DFT results

We ran PET-OMAD-S (machine-learned potential) on Mo4Ru6CoNi in Cm (+1.5% axial strain in the [001] direction) and found that its E_strain is 2.247 meV atom⁻¹ and its tension-positive uniaxial stress is 3.720 GPa. We ran PET-OMAD-S+D3(BJ) (machine-learned potential) on C16H24Cl2N2O4 in P-1 (-1% isotropic strain within the (001) plane) and found that its E_strain is 0.091 meV atom⁻¹ and its mean biaxial stress (tension positive) is -0.146 GPa. We ran Stillinger-Weber (force field) on CdZnTe2 in P-4m2 (+3% uniaxial strain along [110]) and found that its E_strain is 3.705 meV atom⁻¹ and its tension-positive uniaxial stress is 1.292 GPa. We ran HSE06 on CaOF in C2/m (+3.6% biaxial (001) strain at constant perpendicular cell length) (remark: doubtful: two programs disagree under PBEsol) and found that its E_strain is 19.77 meV atom⁻¹. We ran MEAM (force field) on 21R-SiC in R3m (+2.25% shear strain between [1-100] and [0001]) and found that its E_strain is 1.854 meV atom⁻¹ and its shear stress τ is 2.561 GPa. We ran r2SCAN on LiCN (lithium cyanide) in Pnma (shear strain of +2.4% between the [001] and [010] directions) and found that its E_strain is 0.347 meV atom⁻¹ and its shear stress τ is 0.126 GPa. We ran PBEsol on Ti4NiRh in P4/mmm (-1% isotropic strain within the (001) plane) and found that its E_strain is 2.651 meV atom⁻¹ and its mean biaxial stress (tension positive) is -2.455 GPa. When CoPtNi6Si8 in Pm (-1% isotropic strain within the (001) plane) is calculated with GFN1-xTB (tight binding) (remark: doubtful: it relaxed to a cell whose proportions differ from the given one's by over 8%), the E_strain is 0.470 meV atom⁻¹ and the mean biaxial stress (tension positive) is -0.924 GPa. We ran HSE03 on Ti3Mo5 in P4/mmm (+2.4% isotropic strain within the (110) plane) (remark: doubtful) and found that its E_strain is 9.798 meV atom⁻¹. When Mg7S2Se2Te3 in R3m (-2.25% biaxial strain in the (11-20) plane) is calculated with PBEsol, the E_strain is 6.035 meV atom⁻¹ and the mean biaxial stress (tension positive) is -1.480 GPa. When TiNiGe in P-62m (-1.6% isotropic strain within the (10-10) plane) is calculated with PET-MAD-S 1.6 (machine-learned potential), the E_strain is 5.745 meV atom⁻¹ and the mean biaxial stress (tension positive) is -4.391 GPa. We ran GFN1-xTB (tight binding) on InGa4P4Sb in Imm2 (+2% biaxial (001) strain at constant perpendicular cell length) and found that its E_strain is 8.660 meV atom⁻¹ and its mean biaxial stress (tension positive) is 2.763 GPa.